GGA-PBEsol run on SnSi₃GeC₃ (Cm) finished: average DOS within approximately ±0.4 eV of the Fermi level = 0.069 states/eV per atom
GGA-PBEsol run on MnCo (Pm-3m) finished: average DOS within approximately ±0.4 eV of the Fermi level = 0.880 states/eV per atom, near-E_F spin polarization = 73.62 %, maximum spin magnetic moment on a single atom = 2.739 Bohr magnetons
GGA-PBEsol run on TaWN₂ (Pmm2) finished: average DOS within approximately ±0.4 eV of the Fermi level = 0.388 states/eV per atom
rVV10 run on GeSiC (P3m1) finished: average DOS within approximately ±0.4 eV of the Fermi level = 0.192 states/eV per atom
r²SCAN run on BaCuO₂ (barium cuprate) (Cmcm) finished: average DOS within approximately ±0.4 eV of the Fermi level = 0.178 states/eV per atom
r²SCAN run on TaPt₃S₂Se₆ (Pm) finished: average DOS within approximately ±0.4 eV of the Fermi level = 0.221 states/eV per atom
LDA run on HfPtTe₄ (C2/m) finished: average DOS within approximately ±0.4 eV of the Fermi level = 0.457 states/eV per atom
vdW-DF run on TiC (titanium monocarbide) (R-3m), neutral C interstitial (Cᵢ), under +3% of biaxial strain in the (111) plane, 32-atom cell finished: average DOS within approximately ±0.4 eV of the Fermi level = 0.197 states/eV per atom